Calculated properties

| compound | space group | case | theory | remark | ¹⁷⁷Hf Fermi contact hyperfine interaction [MHz] | axial hyperfine constant b of hafnium-177 with A∥ = a + 2b [MHz] |
|---|---|---|---|---|---|---|
| monoclinic HfO2 | - | interstitial molybdenum, charge +3, spin 1/2, about C1 symmetry, nucleus: Hf with 7 O at 2.04 to 2.25 Å, 3.87 Å from the atom with the most spin | DD-PBE0 on HSE06 geometries | hardly checked against measurements for such a metal; the isotropic part lacks core polarization | 9.05 | 0.69 |
| HfSiO4 | I4_1/amd, #141 | aluminum substitutional on silicon, charge +1, spin 1, about C2 symmetry, nucleus: Hf with 8 O at 2.05 to 2.29 Å, 2.19 Å from the atom with the most spin, mean of 2 alike | r2SCAN on HSE06 geometries | a lower, rearranged state exists; the isotropic part lacks core polarization | -6.97 | -0.32 |
| HfZrO4 | Pc, #7 | hafnium vacancy defect, polar orthorhombic phase, Hf and Zr in alternate (001) planes, charge -3, spin 1/2, about C1 symmetry, nucleus: Hf with 7 O at 2.02 to 2.24 Å, 2.11 Å from the atom with the most spin | r2SCAN on HSE06 geometries | this charge is never the stable one; the isotropic part lacks core polarization | -20.1 | 1.11 |